First-principles data

The band of the antisymmetric C-H stretch of CH3 bonded to O (6 modes per cell) at the reacting site before the step O-H* + O-Hf(OMe)3* → (O)2Hf(OMe)2* + MeOH (earlier: Hf(OMe)4 monomer binds at O-H and loses OMe as MeOH) on amorphous SiO2 with a surface OH density of 4.1 nm⁻² (in-plane cell area of 1.5 nm²) was studied in DFT (PBEsol) (remark: not checked against measurements; one small patch, and a learned potential made the glass; rough, from few k-points), where its total in-plane IR intensity per cell (both components added) equals 150 km/mol.